ωB97M-V/SMD//B3LYP-D4 gives the acid hydrolysis of the Si–Si bond in the silicon cluster model Si(SiH₃)₂F-SiH₃ by H₃O⁺ in aqueous solution (3 further explicit waters, etchant at 1 mol/L, associative path) (remark: this method missed its lab check; probably too high, as the hydronium must stay beside the bond) a reactant complex (RC) electronic energy relative to infinitely separated reactants of -22.6 kJ/mol, a TS2 electronic energy relative to the reactant asymptote, Si-Si cleavage with transfer of 2 H of 93.7 kJ/mol and an electronic energy of the post-reactive complex measured from the reactants at infinite separation of -102.6 kJ/mol.

B2GP-PLYP-D3(BJ)//ωB97X-D3(BJ) gives the gas-phase ion-pair formation e⁻ + WCl5(NEt2) → WCl5⁻ + NEt2⁺ (rearranged) + e⁻ (remark: not checked against measurements) a 0 K thermochemical threshold energy of 4.38 eV.

r2SCAN gives an O atom (bonded to 1 Ga and 2 Zn; 3.88 Å from the defect) at interstitial H (charge -1; as a hydroxyl; nearest metals Zn at 2.4 Å, In at 2.4 Å, Zn at 2.4 Å, In at 2.5 Å and Zn at 2.9 Å) in amorphous 5:1:6 indium-gallium-zinc oxide (remark: such values missed their lab check; a learned potential made the glass; the structure isn't a minimum in HSE06; it may ionize in a larger cell; metals trap two of the electrons, and in HSE06 such forms are almost never as stable as charge +1) an oxygen-17 quadrupolar coupling C_Q of 5.54 MHz and a quadrupolar asymmetry parameter ηQ of 0.32.

ωB97X-D3(BJ) predicts that gaseous Mn(NH2)(CO)3 (name: amidotricarbonylmanganese) has a distance between Mn and N of 1.812 angstrom, a shortest Mn–C bond length (central atom to ligand) of 1.786 angstrom, a longest Mn(center)–C(ligand) distance of 1.817 angstrom, a min ∠C-Mn-C of 91 °, a maximum bond angle θ(C-Mn-C) of 92 ° and a narrowest C–Mn–N angle of 100 °.

HSE06 on r2SCAN+rVV10 geometries predicts that an unsupported 6-cation-layer (010) slab cleaved from ferroelectric o-HfO₂ (Pca21) (polar axis c, with 1 NH3 taken up on each face per 26 Å² cell) (remark: not checked against measurements; the bare film is only metastable) has an adsorption energy per NH₃ relative to the bare film (negative if favorable) of -1.436 eV.

r2SCAN predicts that Rh (space group Fm-3m) (in compression along [110], other stresses relaxed) (remark: past the first instability in r2SCAN) has a σ_true (compression positive) at compressive strain ε = 12% of 86.9 GPa, a σ_true (compression positive) at compressive strain ε = 14% of 103.0 GPa, a σ_true (compression positive) at compressive strain ε = 16% of 114.4 GPa, a σ_true (compression positive) at compressive strain ε = 17.3% of 123.1 GPa, a σ_true (compression positive) at compressive strain ε = 18% of 119.0 GPa and a σ_true (compression positive) at compressive strain ε = 18.5% of 115.9 GPa.

HISS + transition-state theory with r2SCAN prefactors gives H interstitial in amorphous In-Ga-Zn-O (In:Ga:Zn = 1:1:2) (mean over sites) (remark: a learned potential made the glass; not checked against measurements; leaves out hops that are too fast for the theory, which lowers the mean) a log10(rate/s⁻¹) at T = 400 °C, Grotthuss-type proton hop from O to O with the lowest barrier, charge +1 of 7.6.

PBEsol on rescaled r2SCAN geometries predicts that a substrate-free layer, 1.08 nm thick, parallel to the (0001) plane of Os (space group P6₃/mmc) (5 atomic layers, with 7.7 F atoms/nm² adsorbed in an ordered layer on the top face) (remark: not checked against measurements) has a fluorine adsorption energy ΔE_ads per adatom (referenced to ½ F₂, negative if favorable, without zero-point correction) of -2.91 eV.

harmonic transition-state theory on RPBE//rev-vdW-DF2 gives the reaction Ti(N(CH3)2)2Cl2* → Ti(N(CH3)2)Cl2* + N(CH3)2* on Al-terminated γ-TiAl(110) precovered with 5.8 C2H5 per nm² (1.37 nm² cell) (remark: the surface itself rearranges; may include the slab's own magnetism; the layer rearranges into a higher form than its reference, and a lower one may exist; may include a further rebuilding of the surface; only an estimate, as no saddle converged; may be too fast, as any rise to the separated fragments isn't counted; the reactant is unbound in this method, so this means little) a log10(kf/s⁻¹) at 200 °C of -37.5, a log10(kf/s⁻¹) at 300 °C of -29.1 and a log10(kf/s⁻¹) at 400 °C of -23.1.

r2SCAN-D4/SMD//B3LYP-D4 predicts that the cleavage of the Ge–O bond by H₃PO₄ in water for the Ge(SiH₃)₃-OH cluster model of SiGe (3 further explicit waters, etchant at 1 mol/L, direct path with no adduct) (remark: this method missed its lab check) has a maximum Gibbs energy rise from the reactants or any minimum to a later transition state at 25 °C of 46.8 kJ/mol and a log10(k_Eyring/s⁻¹) per bond at 25 °C with 1 mol/L etchant of 4.6.

HSE06 gives an O vacancy with added H and F near the interface of amorphous Al2O3 on amorphous InGaZnO4 (5.1 Å into the amorphous Al2O3 from interface 1) (remark: one site in one model; a nearby site is lower; a lower state of another sort isn't counted; a lower structure may be missing; not checked against measurements) a binding energy of H and F relative to the free atoms (positive = bound), charge +2 in initial and final configurations of 8.85 eV, a binding energy of H and F relative to the free atoms (positive = bound), Fermi energy at the VBM of amorphous InGaZnO₄ of 8.85 eV, a dissociation energy into a free H atom plus a free F atom, Fermi level at midgap of amorphous InGaZnO₄ of 8.85 eV and an energy released on binding a free H atom and a free F atom, EF = E_CBM of a-InGaZnO₄ of 8.85 eV.

LAK on r2SCAN geometries gives an O atom (bonded to 2 In, 1 Ga and 1 Zn; 3.03 Å from the defect) at interstitial H (charge +1; as a hydroxyl; nearest metals Zn at 2.3 Å, Zn at 2.4 Å, Zn at 2.5 Å, Ga at 2.6 Å and In at 2.9 Å) in amorphous InGaZnO4 (cooled at 3 K/ps) (remark: such values missed their lab check; a learned potential made the glass; includes a lasting rearrangement of the glass) an oxygen-17 quadrupolar coupling C_Q of 3.01 MHz.

r2SCAN predicts that near-interface N_O plus H in an a-HfO₂/a-InGaZn₄O₇ stack (2.7 Å into the amorphous InGaZn4O7 from interface 1) (remark: one site in one model; a metastable level in HSE06; the glass itself may hold the carrier; the passivant doesn't stay bonded at the defect; includes a wider rearrangement of the stack; an unsure charge correction; its depth differs with its charge; the same calculation in HSE06 missed its lab check) has a Fermi level above the amorphous InGaZn₄O₇ VBM at which charge states +5 and +4 have equal formation energy of 1.29 eV.

r2SCAN gives the Na–B complex (Na_Mg–B_Mg) in Mg1 O1 (charge -1, Cs symmetry, local vibrational mode: the 2nd highest of 3) (remark: its lab check passed, but had no case like this) a harmonic vibrational frequency of 772 cm⁻¹ and a harmonic LVM frequency for ¹⁰B instead of ¹¹B at the defect B site of 797 cm⁻¹.

rev-vdW-DF2 gives vanadium on Mo's site beside O on Se's site in free-standing monolayer 2H-MoSe2 (remark: not checked against measurements) a formation energy when neutral (from bcc V, O2 gas, bcc Mo and solid Se) of -1.62 eV.

PBEsol on r2SCAN geometries predicts that vacancy-mediated migration of Sn in Mo1 N1 (space group Pnma) (on Mo's site, paired with a vacancy of Mo, axes b < c < a) (remark: not checked against measurements; the perfect host can distort, which makes this less sure; a structure wasn't relaxed in its final electronic state) has a solute–vacancy binding energy (positive = attractive) of 1.05 eV.

rev-vdW-DF2 predicts that a single Au adatom on monolayer WS2 under 3% of biaxial tension (remark: the same calculation in r2SCAN+rVV10 missed its lab check on barriers) has a hopping barrier along the easiest diffusion direction of 0.063 eV.

RPA+rSE@PBEsol//r2SCAN+rVV10 gives MoOCl4 adsorbed on bare monoclinic ZrO2(-111) (coverage 0.75 per nm², intact) (remark: not checked against measurements; partly dissociated, with a bond stretched by over 18%) an E_slab+ads − E_slab − E_ads,free of -3.05 eV.

r2SCAN+rVV10 gives an antipolar Pbca Hf₀.₅Zr₀.₅O₂ (100) slab in vacuum (6 cation layers) (indexed on a 10.0 × 5.2 × 5.1 Å cell, Hf and Zr in alternate planes, with 2 HCl taken up on each face per 27 Å² cell) (remark: not checked against measurements; the bare film is only metastable) an adsorption energy per HCl relative to the bare film (negative if favorable) of -2.050 eV.

HISS predicts that H_i near the h-BN/1L-WSe₂ interface (3.3 Å into the h-BN from interface 2, bonded to 1 N at charge +1, bonded to 2 B at charge -1) (remark: one site in one model; includes a wider rearrangement of the stack; not converged with the cell's size; the same calculation in HSE06 missed its lab check) has an ε(+1/-1) − E_VBM (monolayer WSe₂) of 1.64 eV.

HSE06 on r2SCAN geometries gives Na on Ga's site at the threading edge (a-type) dislocation in GaN (space group P63mc) (Burgers vector 1/3⟨11-20⟩, line along [0001], glide plane (1-100), core structure: 5/7 ring, one defect per 10.4 Å of line) (remark: the same calculation in r2SCAN missed its lab check in Si) a defect–dislocation binding energy (>0 attractive), Fermi level 51% up the band gap, core charge +1, bulk charge -2 of 2.60 eV, an Eb to the dislocation (q = +1, Eb > 0 attractive) of 4.97 eV, an Eb to the dislocation (q = 0, Eb > 0 attractive) of 3.74 eV and an Eb to the dislocation (q = -2, Eb > 0 attractive) of 1.82 eV.

r2SCAN predicts that an O atom (bonded to 1 In and 3 Zn; 3.43 Å from the defect) at an O vacancy (charge 0; the missing O was bonded to 1 In and 2 Zn; nearest metals In at 1.2 Å, Zn at 1.8 Å, Zn at 1.8 Å, In at 3.4 Å and Zn at 3.5 Å) in a-In-Zn-O (cation ratio In:Zn = 1:1) (remark: not checked against measurements; a learned potential made the glass; with the core hole its sign may differ) has an initial-state O 1s core-level binding energy shift relative to the O average in the defect-free film of -0.15 eV and an initial-state O 1s core-level binding energy shift relative to the same atom in the defect-free structure of 0.21 eV.

PBEsol on rescaled r2SCAN geometries predicts that a substrate-free layer, 0.65 nm thick, parallel to the (11-20) plane of Mo1 P1 (space group P-6m2) (4 atomic layers, with 5.6 F atoms/nm² adsorbed in an ordered layer on the top face) (remark: not checked against measurements) has a fluorine adsorption energy ΔE_ads per adatom (referenced to ½ F₂, negative if favorable, without zero-point correction) of -4.01 eV.

r2SCAN gives a Pt substitutional on B in c-BN (remark: the spin is unsure) a Pt site-projected magnetic moment inside the PAW augmentation sphere, defect charge +2 of 0.42 Bohr magnetons, a Pt site-projected magnetic moment inside the PAW augmentation sphere, defect charge 0 of 1.33 Bohr magnetons, a Pt site-projected magnetic moment inside the PAW augmentation sphere, defect charge -1 of 0.92 Bohr magnetons and a Pt site-projected magnetic moment inside the PAW augmentation sphere, defect charge -2 of 0.47 Bohr magnetons.

rev-vdW-DF2 predicts that the band of the up-and-down vibration of H bonded to three Mo (mixed with the in-plane vibration of H bonded to three Mo; one mode per cell) at the reacting site after the step Me* → CH2* + H* (earlier: Me is adsorbed alone) on Mo(110) with no preadsorbed species (1.1 nm² cell) (remark: such values missed their lab check in r2SCAN+rVV10; the product may have lower forms) has a harmonic frequency of 1205 cm⁻¹.

harmonic transition-state theory on optB88-vdW//rev-vdW-DF2 gives the reaction RhF5* → RhF4* + F* on Si-terminated MnP-type RhSi(011) (axes b < a < c) precovered with 7.6 F per nm² (1.58 nm² cell) (remark: the same calculation in rev-vdW-DF2 missed its lab check on clean surfaces' barriers; the surface itself rearranges; an adsorbed state may be short-lived; the layer rearranges into a higher form than its reference, and a lower one may exist; the search may have missed a lower arrangement of the layer) a log10 of the reverse rate coefficient in s⁻¹ per surface site at 300 °C, for unit coverages of the reacting species of -17.0.

HSE06 on r2SCAN+rVV10 geometries predicts that wurtzite-type Al₀.₆₇Sc₀.₃₃N doped with silicon on 4.17% of the cation sites and carbon on 4.17% of the anion sites (stress-free, one quasi-random Al30Sc16Si2C2N46 cell, lowest unconstrained path found for polarization reversal in 48 formula units) (remark: not checked against measurements) has a ferroelectric switching barrier of 63.1 meV per formula unit.

HSE06-D3(BJ) on r2SCAN+rVV10 geometries predicts that a bilayer of SnSSe (S-Sn-Se from the bottom) on SnS₂ in AbC BaC stacking (sites lettered from the bottom, anions in capitals, strained to a common lattice) (remark: not checked against measurements; sensitive to the layer spacing, which this method didn't relax) has a total energy relative to the AbC AcB stacking of -4.15 meV per unit cell.

RPBE//rev-vdW-DF2 gives CoCl adsorbed on Co/Si-terminated CoSi(100) precovered with 13.7 Si per nm² (1.17 nm² cell) (remark: the same calculation in rev-vdW-DF2 missed its lab check on clean surfaces; the surface itself rearranges; the layer rearranges into a higher form than its reference, and a lower one may exist) an E_f [reference phases: Co(s), HCl(g), H₂(g)] of -1.34 eV and a change in adsorption energy relative to the clean surface (positive = weaker binding) of -0.75 eV.

optB86b-vdW on r2SCAN geometries gives vacancy-mediated migration of Cd in Al1 Ru1 (space group Pm-3m) (on Ru's site, paired with a vacancy of Ru) (remark: not checked against measurements; an upper bound; activation energies built on it missed their lab check) an Em (3D) of 2.33 eV and an E_saddle,max (solute hops) − E_min (solute–vacancy pair) of 1.63 eV.

rev-vdW-DF2 predicts that the reaction Al(CH₃)₂F* → Al(CH₃)F* + CH₃* on Al-terminated D0₂₃-ZrAl₃(110) (remark: this method puts whole depositions too far uphill) has an energy of reaction with all species adsorbed separately of -0.02 eV.

ωB97M-V//ωB97X-D3(BJ) predicts that the reactant complex of the gas-phase protolysis YCl3 + HI → YCl2I + HCl (singlet) (remark: not checked against measurements) has a ΔH(298 K) relative to separated reactants of -52.2 kJ/mol.